Relaxed structures from a DFT study of Co(tmeda)Cl2 adsorbed on Co/Si-terminated CoSi2(110)

They can include metastable forms and reference structures, such as a clean host or a free molecule. Learned potentials proposed many of the starting structures, and made any amorphous part.

A slab (C6Cl2Co41H16N2Si80), relaxed in rev-vdW-DF2 with the first 72 atoms held:
147
Lattice="13.1029 0 0 -4.3676 12.3535 0 0 0 27.5" pbc="T T F"
Co 0 0 6
Co 6.551 0 6
Si 2.184 0.772 6
Si 8.735 0.772 6
Si 0 2.316 6
Si 6.551 2.316 6
Co 2.184 3.088 6
Co 8.735 3.088 6
Si 4.368 3.861 6
Si 10.919 3.861 6
Si 2.184 5.405 6
Si 8.735 5.405 6
Co -2.184 6.177 6
Co 4.368 6.177 6
Si 0 6.949 6
Si 6.551 6.949 6
Si -2.184 8.493 6
Si 4.368 8.493 6
Co 0 9.265 6
Co 6.552 9.265 6
Si 2.184 10.037 6
Si 8.735 10.037 6
Si 0 11.581 6
Si 6.551 11.581 6
Co 3.276 0 7.891
Co 9.827 0 7.891
Si 5.46 0.772 7.891
Si 12.011 0.772 7.891
Si 3.276 2.316 7.891
Si 9.827 2.316 7.891
Co -1.092 3.088 7.891
Co 5.459 3.088 7.891
Si 1.092 3.861 7.891
Si 7.643 3.861 7.891
Si -1.092 5.405 7.891
Si 5.46 5.405 7.891
Co 1.092 6.177 7.891
Co 7.643 6.177 7.891
Si 3.276 6.949 7.891
Si 9.827 6.949 7.891
Si 1.092 8.493 7.891
Si 7.643 8.493 7.891
Co -3.276 9.265 7.891
Co 3.276 9.265 7.891
Si -1.092 10.037 7.891
Si 5.46 10.037 7.891
Si -3.276 11.581 7.891
Si 3.276 11.581 7.891
Co 0 0 9.783
Co 6.551 0 9.783
Si 2.184 0.772 9.783
Si 8.735 0.772 9.783
Si 0 2.316 9.783
Si 6.551 2.316 9.783
Co 2.184 3.088 9.783
Co 8.735 3.088 9.783
Si 4.368 3.861 9.783
Si 10.919 3.861 9.783
Si 2.184 5.405 9.783
Si 8.735 5.405 9.783
Co -2.184 6.177 9.783
Co 4.368 6.177 9.783
Si 0 6.949 9.783
Si 6.551 6.949 9.783
Si -2.184 8.493 9.783
Si 4.368 8.493 9.783
Co 0 9.265 9.783
Co 6.552 9.265 9.783
Si 2.184 10.037 9.783
Si 8.735 10.037 9.783
Si 0 11.581 9.783
Si 6.551 11.581 9.783
Co -1.092 3.088 11.62
Co 5.46 3.088 11.634
Co 1.067 6.207 11.63
Co 5.485 12.323 11.63
Co 3.292 0.006 11.69
Si 5.515 0.794 11.665
Si 12.016 0.777 11.675
Si 9.82 2.296 11.693
Si 3.264 2.356 11.696
Si 7.655 3.821 11.696
Si 1.099 3.881 11.693
Si -1.097 5.4 11.675
Si 5.404 5.382 11.665
Co 7.628 6.17 11.691
Si 3.263 6.944 11.697
Si 9.831 6.926 11.693
Si 1.06 8.529 11.732
Si 7.641 8.508 11.694
Co -3.276 9.265 11.718
Co 3.275 9.265 11.658
Si -1.089 10.023 11.695
Si 5.49 10.002 11.731
Si -3.279 11.604 11.693
Si 3.289 11.587 11.698
Si 6.404 6.884 13.426
Si 0.147 11.647 13.427
Co -0.003 0.118 13.538
Si 2.155 0.884 13.475
Si 6.511 2.342 13.546
Si 4.408 3.835 13.546
Si 8.764 5.292 13.475
Co 10.922 6.058 13.538
Co 6.62 0.039 13.581
Si 8.854 0.684 13.57
Si -0.015 2.413 13.567
Co 8.726 3.004 13.588
Co 2.193 3.172 13.588
Si 10.934 3.764 13.568
Si 2.064 5.492 13.57
Co 4.299 6.138 13.581
Si -0.032 6.965 13.559
Si -2.313 8.335 13.624
Si 4.335 8.486 13.574
Co 6.583 9.203 13.603
Co -0.034 9.328 13.604
Si 2.215 10.044 13.574
Si 8.862 10.195 13.622
Si 6.583 11.566 13.559
Cl 7.787 8.284 15.415
Cl -1.242 10.243 15.417
Co 9.824 9.264 15.468
H 0.338 0.104 16.129
H 10.568 6.072 16.137
H -0.663 7.497 16.523
H 7.203 11.032 16.514
H 8.952 6.475 16.775
H -2.413 12.056 16.768
C 10.027 6.516 16.986
C -3.488 12.014 16.98
N -2.634 7.914 17.164
N 9.173 10.617 17.16
C -1.178 7.871 17.418
C 7.717 10.66 17.411
H -0.785 8.867 17.645
H 7.324 9.664 17.64
H 0.661 0.257 17.887
H 10.245 5.922 17.894
H -0.965 7.194 18.267
H 8.709 8.207 18.265
C 9.765 8.51 18.324
C -3.227 10.024 18.322
H -2.171 10.327 18.264
H 7.502 11.339 18.258
H 10.17 8.101 19.271
H -3.634 10.435 19.268

A slab (C6Cl2Co41H16N2Si80, net moment 1.6 μB), relaxed in rev-vdW-DF2 with the first 72 atoms held:
147
Lattice="13.1029 0 0 -4.3676 12.3535 0 0 0 27.5" pbc="T T F"
Co 0 0 6
Co 6.551 0 6
Si 2.184 0.772 6
Si 8.735 0.772 6
Si 0 2.316 6
Si 6.551 2.316 6
Co 2.184 3.088 6
Co 8.735 3.088 6
Si 4.368 3.861 6
Si 10.919 3.861 6
Si 2.184 5.405 6
Si 8.735 5.405 6
Co -2.184 6.177 6
Co 4.368 6.177 6
Si 0 6.949 6
Si 6.551 6.949 6
Si -2.184 8.493 6
Si 4.368 8.493 6
Co 0 9.265 6
Co 6.552 9.265 6
Si 2.184 10.037 6
Si 8.735 10.037 6
Si 0 11.581 6
Si 6.551 11.581 6
Co 3.276 0 7.891
Co 9.827 0 7.891
Si 5.46 0.772 7.891
Si 12.011 0.772 7.891
Si 3.276 2.316 7.891
Si 9.827 2.316 7.891
Co -1.092 3.088 7.891
Co 5.459 3.088 7.891
Si 1.092 3.861 7.891
Si 7.643 3.861 7.891
Si -1.092 5.405 7.891
Si 5.46 5.405 7.891
Co 1.092 6.177 7.891
Co 7.643 6.177 7.891
Si 3.276 6.949 7.891
Si 9.827 6.949 7.891
Si 1.092 8.493 7.891
Si 7.643 8.493 7.891
Co -3.276 9.265 7.891
Co 3.276 9.265 7.891
Si -1.092 10.037 7.891
Si 5.46 10.037 7.891
Si -3.276 11.581 7.891
Si 3.276 11.581 7.891
Co 0 0 9.783
Co 6.551 0 9.783
Si 2.184 0.772 9.783
Si 8.735 0.772 9.783
Si 0 2.316 9.783
Si 6.551 2.316 9.783
Co 2.184 3.088 9.783
Co 8.735 3.088 9.783
Si 4.368 3.861 9.783
Si 10.919 3.861 9.783
Si 2.184 5.405 9.783
Si 8.735 5.405 9.783
Co -2.184 6.177 9.783
Co 4.368 6.177 9.783
Si 0 6.949 9.783
Si 6.551 6.949 9.783
Si -2.184 8.493 9.783
Si 4.368 8.493 9.783
Co 0 9.265 9.783
Co 6.552 9.265 9.783
Si 2.184 10.037 9.783
Si 8.735 10.037 9.783
Si 0 11.581 9.783
Si 6.551 11.581 9.783
Co 3.276 0.006 11.634
Co 5.478 3.097 11.618
Co 11.981 3.081 11.648
Co 1.081 6.17 11.638
Co 7.637 6.174 11.606
Co -3.276 9.277 11.641
Si 5.464 0.76 11.67
Si 12.044 0.771 11.698
Si 3.278 2.335 11.7
Si 1.102 3.856 11.679
Si 7.667 3.862 11.716
Si -1.113 5.4 11.7
Si 5.445 5.413 11.707
Si 3.278 6.927 11.707
Si 9.844 6.95 11.678
Si 1.067 8.49 11.706
Si 7.646 8.487 11.678
Co 3.262 9.25 11.652
Si -1.082 10.031 11.704
Si 5.435 10.004 11.652
Si -3.284 11.604 11.72
Si 3.269 11.584 11.694
Co 9.827 0.028 11.777
Si 9.778 2.371 11.767
Si 6.633 11.44 13.42
Co 6.553 0.008 13.548
Si 6.473 2.288 13.51
Si 0.047 2.411 13.488
Si 2.148 5.428 13.537
Si 8.706 5.54 13.51
Si -2.204 8.468 13.538
Si 4.389 8.466 13.52
Co 6.56 9.224 13.526
Si 2.167 10.052 13.528
Si -0.005 11.578 13.533
Co 0.062 0.074 13.607
Si 2.25 0.77 13.554
Co 2.214 3.118 13.576
Si 4.431 3.81 13.573
Co 4.35 6.142 13.586
Co 10.907 6.128 13.568
Si -0.006 6.919 13.556
Si 6.57 6.903 13.566
Co -0.019 9.248 13.577
Si 8.773 10.014 13.578
Si 8.718 0.862 13.655
Co 8.681 3.22 13.702
Si 10.976 3.753 13.677
Cl 11.615 0.271 15.355
Co 9.799 1.947 15.485
Cl 7.947 3.621 15.808
H 4.004 11.258 15.948
H 6.908 0.779 16.412
H -1.625 4.753 16.367
H -0.254 2.816 16.516
H 5.645 11.19 16.647
C 4.614 11.511 16.826
H 9.813 4.757 17.009
N 8.915 0.62 17.064
N 10.853 2.914 17.207
C 10.832 4.396 17.181
C 7.49 0.924 17.334
C -0.835 2.521 17.4
H 12.37 1.44 17.536
H 7.361 1.959 17.659
H 4.215 10.967 17.703
H 7.108 0.24 18.116
H 11.214 4.796 18.139
H 10.679 0.383 18.174
C 9.741 0.952 18.253
C 10.032 2.438 18.349
H -0.422 3.033 18.29
H 9.095 3.013 18.341
H 9.232 0.609 19.176
H 10.547 2.656 19.306

A slab (C6Cl2Co41H16N2Si80), relaxed in rev-vdW-DF2 with the first 72 atoms held:
147
Lattice="13.1029 0 0 -4.3676 12.3535 0 0 0 27.5" pbc="T T F"
Co 0 0 6
Co 6.551 0 6
Si 2.184 0.772 6
Si 8.735 0.772 6
Si 0 2.316 6
Si 6.551 2.316 6
Co 2.184 3.088 6
Co 8.735 3.088 6
Si 4.368 3.861 6
Si 10.919 3.861 6
Si 2.184 5.405 6
Si 8.735 5.405 6
Co -2.184 6.177 6
Co 4.368 6.177 6
Si 0 6.949 6
Si 6.551 6.949 6
Si -2.184 8.493 6
Si 4.368 8.493 6
Co 0 9.265 6
Co 6.552 9.265 6
Si 2.184 10.037 6
Si 8.735 10.037 6
Si 0 11.581 6
Si 6.551 11.581 6
Co 3.276 0 7.891
Co 9.827 0 7.891
Si 5.46 0.772 7.891
Si 12.011 0.772 7.891
Si 3.276 2.316 7.891
Si 9.827 2.316 7.891
Co -1.092 3.088 7.891
Co 5.459 3.088 7.891
Si 1.092 3.861 7.891
Si 7.643 3.861 7.891
Si -1.092 5.405 7.891
Si 5.46 5.405 7.891
Co 1.092 6.177 7.891
Co 7.643 6.177 7.891
Si 3.276 6.949 7.891
Si 9.827 6.949 7.891
Si 1.092 8.493 7.891
Si 7.643 8.493 7.891
Co -3.276 9.265 7.891
Co 3.276 9.265 7.891
Si -1.092 10.037 7.891
Si 5.46 10.037 7.891
Si -3.276 11.581 7.891
Si 3.276 11.581 7.891
Co 0 0 9.783
Co 6.551 0 9.783
Si 2.184 0.772 9.783
Si 8.735 0.772 9.783
Si 0 2.316 9.783
Si 6.551 2.316 9.783
Co 2.184 3.088 9.783
Co 8.735 3.088 9.783
Si 4.368 3.861 9.783
Si 10.919 3.861 9.783
Si 2.184 5.405 9.783
Si 8.735 5.405 9.783
Co -2.184 6.177 9.783
Co 4.368 6.177 9.783
Si 0 6.949 9.783
Si 6.551 6.949 9.783
Si -2.184 8.493 9.783
Si 4.368 8.493 9.783
Co 0 9.265 9.783
Co 6.552 9.265 9.783
Si 2.184 10.037 9.783
Si 8.735 10.037 9.783
Si 0 11.581 9.783
Si 6.551 11.581 9.783
Co -1.093 3.088 11.633
Co 5.459 3.088 11.622
Co 7.62 6.205 11.628
Co -1.069 12.325 11.628
Co 9.841 0.006 11.686
Si 5.466 0.777 11.675
Si 12.064 0.793 11.667
Si 3.268 2.296 11.694
Si 9.814 2.353 11.7
Si 1.104 3.822 11.699
Si 7.651 3.88 11.694
Si -1.146 5.382 11.667
Si 5.454 5.399 11.674
Co 1.077 6.17 11.688
Si 3.278 6.925 11.692
Si 9.815 6.943 11.697
Si 1.089 8.508 11.694
Si 7.612 8.529 11.729
Co 3.276 9.265 11.724
Co 9.826 9.265 11.66
Si -1.063 10.002 11.727
Si 5.461 10.023 11.694
Si -3.264 11.588 11.698
Si 3.273 11.604 11.693
Si -0.141 6.881 13.43
Si 6.689 11.651 13.433
Co 6.551 0.113 13.538
Si 8.712 0.874 13.491
Si -0.044 2.343 13.548
Si 10.961 3.833 13.548
Si 2.21 5.299 13.488
Co 4.369 6.061 13.537
Si 6.519 6.966 13.541
Si 0.032 11.563 13.542
Co 0.065 0.038 13.581
Si 2.3 0.684 13.57
Si 6.538 2.406 13.566
Co 2.173 3.005 13.589
Co 8.745 3.17 13.589
Si 4.381 3.767 13.567
Si 8.618 5.49 13.57
Co 10.853 6.138 13.581
Si 4.224 8.332 13.633
Si -2.21 8.484 13.569
Co 0.033 9.206 13.601
Co 6.513 9.326 13.603
Si 8.758 10.046 13.569
Si 2.322 10.194 13.635
Cl 1.205 8.33 15.438
Cl 5.331 10.176 15.447
Co 3.267 9.253 15.491
H 5.295 6.622 16.226
H 1.191 11.841 16.241
H 7.869 0.006 16.484
H 2.991 6.146 16.506
H 6.014 8.129 16.855
H 0.509 10.33 16.902
C 5.284 7.338 17.06
C 1.229 11.136 17.084
N 3.927 7.908 17.194
N 2.598 10.591 17.201
C 3.008 6.771 17.41
C 3.5 11.745 17.395
H 1.987 7.113 17.608
H 4.527 11.419 17.589
H 5.568 6.805 17.987
H 0.951 11.675 18.01
H 7.518 0.006 18.247
H 3.356 6.161 18.265
H 1.755 9.056 18.347
H 4.803 9.452 18.302
C 3.903 8.823 18.358
C 2.656 9.686 18.372
H 3.968 8.243 19.301
H 2.617 10.273 19.312

A slab (C6Cl2Co41H16N2Si80, net moment 1.5 μB), relaxed in rev-vdW-DF2 with the first 72 atoms held:
147
Lattice="13.1029 0 0 -4.3676 12.3535 0 0 0 27.5" pbc="T T F"
Co 0 0 6
Co 6.551 0 6
Si 2.184 0.772 6
Si 8.735 0.772 6
Si 0 2.316 6
Si 6.551 2.316 6
Co 2.184 3.088 6
Co 8.735 3.088 6
Si 4.368 3.861 6
Si 10.919 3.861 6
Si 2.184 5.405 6
Si 8.735 5.405 6
Co -2.184 6.177 6
Co 4.368 6.177 6
Si 0 6.949 6
Si 6.551 6.949 6
Si -2.184 8.493 6
Si 4.368 8.493 6
Co 0 9.265 6
Co 6.552 9.265 6
Si 2.184 10.037 6
Si 8.735 10.037 6
Si 0 11.581 6
Si 6.551 11.581 6
Co 3.276 0 7.891
Co 9.827 0 7.891
Si 5.46 0.772 7.891
Si 12.011 0.772 7.891
Si 3.276 2.316 7.891
Si 9.827 2.316 7.891
Co -1.092 3.088 7.891
Co 5.459 3.088 7.891
Si 1.092 3.861 7.891
Si 7.643 3.861 7.891
Si -1.092 5.405 7.891
Si 5.46 5.405 7.891
Co 1.092 6.177 7.891
Co 7.643 6.177 7.891
Si 3.276 6.949 7.891
Si 9.827 6.949 7.891
Si 1.092 8.493 7.891
Si 7.643 8.493 7.891
Co -3.276 9.265 7.891
Co 3.276 9.265 7.891
Si -1.092 10.037 7.891
Si 5.46 10.037 7.891
Si -3.276 11.581 7.891
Si 3.276 11.581 7.891
Co 0 0 9.783
Co 6.551 0 9.783
Si 2.184 0.772 9.783
Si 8.735 0.772 9.783
Si 0 2.316 9.783
Si 6.551 2.316 9.783
Co 2.184 3.088 9.783
Co 8.735 3.088 9.783
Si 4.368 3.861 9.783
Si 10.919 3.861 9.783
Si 2.184 5.405 9.783
Si 8.735 5.405 9.783
Co -2.184 6.177 9.783
Co 4.368 6.177 9.783
Si 0 6.949 9.783
Si 6.551 6.949 9.783
Si -2.184 8.493 9.783
Si 4.368 8.493 9.783
Co 0 9.265 9.783
Co 6.552 9.265 9.783
Si 2.184 10.037 9.783
Si 8.735 10.037 9.783
Si 0 11.581 9.783
Si 6.551 11.581 9.783
Co 3.28 0.003 11.624
Co 9.83 0.005 11.628
Co 5.462 3.075 11.636
Co 12.01 3.074 11.602
Si 5.437 5.372 11.649
Si 5.474 0.755 11.71
Si 12.024 0.759 11.703
Si 3.27 2.314 11.697
Si 9.801 2.314 11.681
Si 1.087 3.825 11.697
Si 7.651 3.86 11.695
Si -1.107 5.384 11.69
Co 1.074 6.181 11.726
Co 7.659 6.197 11.747
Si 9.879 6.9 11.749
Si 3.281 6.959 11.673
Si 1.105 8.535 11.659
Si 7.625 8.521 11.692
Co -3.26 9.226 11.685
Co 3.286 9.271 11.655
Si -1.097 10.047 11.665
Si 5.481 10.042 11.719
Si -3.267 11.598 11.666
Si 3.268 11.596 11.711
Si 2.262 5.308 13.438
Si 6.421 6.969 13.434
Si -0.054 7.065 13.447
Si 8.738 10.128 13.418
Si 2.228 0.715 13.544
Si 8.754 0.76 13.545
Si 10.918 3.726 13.492
Co 4.355 6.16 13.534
Co -0.071 9.289 13.523
Si 2.127 10.039 13.529
Co 0.022 0.022 13.571
Co 6.556 0.009 13.586
Si 6.535 2.334 13.552
Si -0.062 2.352 13.563
Co 2.178 3.03 13.57
Co 8.715 3.097 13.562
Si 4.385 3.835 13.557
Si 8.773 5.446 13.64
Si 4.341 8.497 13.565
Co 6.58 9.343 13.606
Si -0.018 11.603 13.565
Si 6.506 11.656 13.576
Co 10.958 6.041 13.669
Si -2.294 8.43 13.705
Cl -0.451 5.864 15.361
Co 9.59 7.114 15.38
Cl 7.322 8.019 15.422
H 9.272 3.805 16.055
H -2.907 10.351 16.065
H 7.23 5.031 16.321
H -1.026 8.96 16.34
H 10.815 4.449 16.677
H 8.594 9.89 16.704
C 9.744 4.346 16.889
C -3.43 9.86 16.895
N 9.117 5.677 17.031
N -2.965 8.458 17.014
C 7.667 5.452 17.237
C -1.499 8.512 17.226
H -1.081 7.51 17.357
H 7.152 6.39 17.468
H 9.603 3.756 17.815
H -3.209 10.41 17.83
H 7.514 4.74 18.07
H 8.398 8.065 18.117
H -1.269 9.131 18.114
H 10.779 6.124 18.23
C 9.702 6.344 18.221
C 9.473 7.84 18.188
H 9.275 5.913 19.148
H 9.847 8.302 19.123

A slab (C6Cl2Co41H16N2Si80), relaxed in rev-vdW-DF2 with the first 72 atoms held:
147
Lattice="13.1029 0 0 -4.3676 12.3535 0 0 0 27.5" pbc="T T F"
Co 0 0 6
Co 6.551 0 6
Si 2.184 0.772 6
Si 8.735 0.772 6
Si 0 2.316 6
Si 6.551 2.316 6
Co 2.184 3.088 6
Co 8.735 3.088 6
Si 4.368 3.861 6
Si 10.919 3.861 6
Si 2.184 5.405 6
Si 8.735 5.405 6
Co -2.184 6.177 6
Co 4.368 6.177 6
Si 0 6.949 6
Si 6.551 6.949 6
Si -2.184 8.493 6
Si 4.368 8.493 6
Co 0 9.265 6
Co 6.552 9.265 6
Si 2.184 10.037 6
Si 8.735 10.037 6
Si 0 11.581 6
Si 6.551 11.581 6
Co 3.276 0 7.891
Co 9.827 0 7.891
Si 5.46 0.772 7.891
Si 12.011 0.772 7.891
Si 3.276 2.316 7.891
Si 9.827 2.316 7.891
Co -1.092 3.088 7.891
Co 5.459 3.088 7.891
Si 1.092 3.861 7.891
Si 7.643 3.861 7.891
Si -1.092 5.405 7.891
Si 5.46 5.405 7.891
Co 1.092 6.177 7.891
Co 7.643 6.177 7.891
Si 3.276 6.949 7.891
Si 9.827 6.949 7.891
Si 1.092 8.493 7.891
Si 7.643 8.493 7.891
Co -3.276 9.265 7.891
Co 3.276 9.265 7.891
Si -1.092 10.037 7.891
Si 5.46 10.037 7.891
Si -3.276 11.581 7.891
Si 3.276 11.581 7.891
Co 0 0 9.783
Co 6.551 0 9.783
Si 2.184 0.772 9.783
Si 8.735 0.772 9.783
Si 0 2.316 9.783
Si 6.551 2.316 9.783
Co 2.184 3.088 9.783
Co 8.735 3.088 9.783
Si 4.368 3.861 9.783
Si 10.919 3.861 9.783
Si 2.184 5.405 9.783
Si 8.735 5.405 9.783
Co -2.184 6.177 9.783
Co 4.368 6.177 9.783
Si 0 6.949 9.783
Si 6.551 6.949 9.783
Si -2.184 8.493 9.783
Si 4.368 8.493 9.783
Co 0 9.265 9.783
Co 6.552 9.265 9.783
Si 2.184 10.037 9.783
Si 8.735 10.037 9.783
Si 0 11.581 9.783
Si 6.551 11.581 9.783
Co -1.047 3.081 11.611
Co 5.507 3.084 11.609
Co 1.023 6.201 11.624
Co 7.585 6.186 11.607
Co 3.281 0.028 11.677
Si 5.518 0.798 11.666
Si 12.03 0.779 11.675
Si 9.865 2.325 11.681
Si 3.311 2.376 11.689
Si 1.128 3.893 11.695
Si 7.688 3.862 11.699
Si -1.138 5.386 11.701
Si 5.392 5.375 11.672
Si 3.222 6.906 11.696
Si 9.779 6.897 11.698
Si 1.034 8.508 11.725
Si 7.634 8.502 11.694
Co -3.26 9.238 11.733
Co 3.272 9.237 11.703
Si -1.098 10.049 11.661
Si 5.482 9.991 11.742
Si -3.268 11.592 11.682
Si 3.29 11.569 11.683
Co 5.48 12.328 11.686
Si 0.118 11.653 13.438
Co 6.621 0.035 13.549
Co 0.05 0.128 13.518
Si 8.776 0.869 13.536
Si 2.212 0.965 13.506
Si 6.39 6.756 13.512
Si 4.377 8.349 13.529
Si 2.1 10.071 13.525
Si 6.663 11.511 13.515
Si 0.117 2.434 13.579
Si 6.642 2.367 13.56
Co 8.878 3.2 13.574
Co 2.329 3.3 13.581
Si 4.596 3.726 13.62
Si 11.134 3.674 13.637
Si 8.481 5.467 13.607
Co 10.739 5.922 13.565
Co 4.197 5.997 13.58
Si -0.161 6.906 13.56
Co 6.577 9.138 13.61
Co -0.121 9.285 13.556
Si 8.878 10.194 13.619
Si 1.917 5.577 13.653
Si -2.383 8.234 13.678
Cl -1.222 10.256 15.381
Cl 7.768 8.436 15.485
Co -3.268 9.314 15.492
H 10.513 6.109 16.143
H 0.508 0.198 16.171
H -0.684 7.489 16.49
H 7.315 11.199 16.569
H 8.913 6.558 16.791
H -2.258 12.082 16.797
C 9.99 6.571 16.995
C -3.332 12.083 17.015
N -2.632 7.958 17.165
N 9.273 10.705 17.194
C -1.173 7.88 17.393
C 7.822 10.81 17.463
H -0.751 8.866 17.608
H 7.39 9.833 17.701
H 0.85 0.329 17.927
H 10.201 5.975 17.904
H -0.962 7.2 18.24
H 8.733 8.301 18.285
C 9.799 8.568 18.336
C -3.141 10.077 18.346
H -2.075 10.344 18.284
H 7.648 11.501 18.309
H 10.2 8.137 19.275
H -3.526 10.493 19.298
